With DFT-PBEsol, we obtain for a neutral vacant niobium site (Vac_Nb) in BiNbLi2O6 (R-3, No. 148) (supercell of 40 atoms) a net spin moment of the cell of 5.001 μB and a largest spin moment on one atom of 0.596 μB.

Calculations on a bismuth dopant on a tellurium site (Bi_Te) (site 1 of 3) in Cd5Se2Te3 (Cm, No. 8) (sublattice concentration 1/9) with DFT (LDA) (remark: doubtful: the moment doesn't fit the electron count, so bands are partly filled on this k-mesh) yield a net spin moment of the cell of 0.597 μB and a largest spin moment on one atom of 0.248 μB.

Calculations on a neutral C interstitial in nevskite (BiSe) (P-3m1) (36-atom cell) with DFT-HSE06 yield a net spin moment of the cell of 1.984 μB and a largest spin moment on one atom of 0.392 μB.

With DFT-PBEsol, we obtain for a neutral vacant oxygen site (Vac_O) in tricobalt tetraoxide (Fd-3m, No. 227) (supercell of 28 atoms) (remark: not the ground state) a net spin moment of the cell of 12 μB and a largest spin moment on one atom of 2.297 μB.

With DFT-PBEsol, we obtain for a neutral vacant cadmium site (Vac_Cd) in HgCdSTe (P3m1, No. 156) (+0.8% biaxial strain in the (0001) plane of the ordered structure, 36-atom supercell) (remark: doubtful) a net spin moment of the cell of 0.208 μB and a largest spin moment on one atom of 0.026 μB.

With DFT-PBE, we obtain for a nitrogen dopant on an oxygen site (N_O) (3-fold site) in HfZr2GeO8 (I-4, No. 82) (sublattice concentration 1/16) a net spin moment of the cell of 1 μB and a largest spin moment on one atom of 0.261 μB.

Calculations on a bismuth dopant on a sulfur site (Bi_S) in aurous sulfide (Pn-3m, No. 224) (sublattice concentration 1/8) with DFT (LDA) (remark: doubtful: the moment doesn't fit the electron count, so bands are partly filled on this k-mesh) yield a net spin moment of the cell of 0.781 μB and a largest spin moment on one atom of 0.203 μB.

Calculations on In substituting for Si (site 2 of 2) in Y2Si2O7 (P21/m) (1 in 8) with DFT-PBEsol yield a net spin moment of the cell of 1 μB and a largest spin moment on one atom of 0.106 μB.

With DFT-PBEsol, we obtain for N substituting for O (next to 1 Ti) in Ba2SnTiO6 (Amm2) (1 in 18) a net spin moment of the cell of 1 μB and a largest spin moment on one atom of 0.550 μB.

Calculations on N substituting for O in ThHf2O6 (P-31m) (2.78% N) with DFT-PBEsol yield a net spin moment of the cell of 1 μB and a largest spin moment on one atom of 0.593 μB.

Calculations on a neutral vacant antimony site (Vac_Sb) in K2SbNbO6 (Pmm2, No. 25) (supercell of 40 atoms) with DFT-r2SCAN yield a net spin moment of the cell of 5 μB and a largest spin moment on one atom of 0.727 μB.

Calculations on a neutral vacant magnesium site (Vac_Mg) (site 2 of 4) in Mg4CdS5 (Cm, No. 8) (supercell of 30 atoms) with AM05 yield a net spin moment of the cell of 1.949 μB and a largest spin moment on one atom of 0.432 μB.

With DFT-PBEsol, we obtain for a platinum dopant on a copper site (Pt_Cu) in GaInCu2O4 (P-3m1, No. 164) (sublattice concentration 1/8) a net spin moment of the cell of 0.969 μB and a largest spin moment on one atom of 0.349 μB.

With DFT (LDA), we obtain for an antimony dopant on a tellurium site (Sb_Te) in rock-salt strontium telluride (sublattice concentration 1/16) (remark: doubtful) a net spin moment of the cell of 0.222 μB and a largest spin moment on one atom of 0.123 μB.

With rev-vdW-DF2, we obtain for a neutral molybdenum-on-selenium antisite defect (Mo_Se) (site 1 of 4) in Mo3WSe8 (P-6m2, No. 187) (supercell of 36 atoms) a net spin moment of the cell of 2 μB and a largest spin moment on one atom of 1.344 μB.

Calculations on a neutral vacant sodium site (Vac_Na) in sodium bisulfide (P2_1/m, No. 11) (supercell of 36 atoms) with DFT (LDA) (remark: doubtful) yield a net spin moment of the cell of 0.001 μB and a largest spin moment on one atom of 0.000 μB.